Computed values

## CuIn32As7P24 in Cmm2
r2SCAN+rVV10 results
shear elastic modulus: 30 GPa
elastic modulus (E): 77 GPa

## orthorhombic LuAcO<sub>3</sub> in Pnma, no. 62
r2SCAN meta-GGA results
shear elastic modulus: 75 GPa
elastic modulus (E): 193 GPa

## orthorhombic DyNiAl<sub>2</sub> in Cmcm, no. 63
r2SCAN meta-GGA results
shear elastic modulus: 64 GPa
elastic modulus (E): 158 GPa

## LaIrSi-type BaPtAs
r2SCAN meta-GGA results
shear elastic modulus: 24 GPa
elastic modulus (E): 66 GPa

## LiMn2Al8 in Pbam
r2SCAN meta-GGA results
shear elastic modulus: 44 GPa
elastic modulus (E): 112 GPa

## monoclinic Hf<sub>3</sub>FeGe<sub>3</sub> in C2/m, no. 12
r2SCAN meta-GGA results
shear elastic modulus: 76 GPa
elastic modulus (E): 194 GPa

## rhombohedral Sc<sub>2</sub>GaTe in R-3m, no. 166
r2SCAN+rVV10 results
shear elastic modulus: 34 GPa
elastic modulus (E): 89 GPa

## cubic Cr<sub>2</sub>Ru in Fd-3m, no. 227
r2SCAN meta-GGA results
shear elastic modulus: 128 GPa
elastic modulus (E): 331 GPa

## α-NaFeO2-type SrHfN2 in R-3m
r2SCAN+rVV10 results
shear elastic modulus: 126 GPa
elastic modulus (E): 304 GPa

## tetragonal Hf<sub>3</sub>Te<sub>2</sub> in I4/mmm, no. 139
r2SCAN+D4 results
shear elastic modulus: 34 GPa
elastic modulus (E): 83 GPa

## Sc6IrSb2 in P-62m
r2SCAN+rVV10 results
shear elastic modulus: 39 GPa
elastic modulus (E): 102 GPa

## orthorhombic Dy<sub>2</sub>Pt<sub>3</sub>Si<sub>5</sub> in Ibam, no. 72
r2SCAN meta-GGA results
shear elastic modulus: 68 GPa
elastic modulus (E): 178 GPa

## fergusonite YNbO4 in C2/c
r2SCAN meta-GGA results
shear elastic modulus: 63 GPa
elastic modulus (E): 166 GPa

## RaSr7Al12O24Se2 in R3m
r2SCAN meta-GGA results
shear elastic modulus: 35 GPa
elastic modulus (E): 92 GPa

## hexagonal Ti<sub>5</sub>P<sub>3</sub> in P6<sub>3</sub>/mcm, no. 193
r2SCAN meta-GGA results
shear elastic modulus: 63 GPa
elastic modulus (E): 166 GPa

## ScTi2Sn in Cmcm
r2SCAN meta-GGA results
shear elastic modulus: 54 GPa
elastic modulus (E): 135 GPa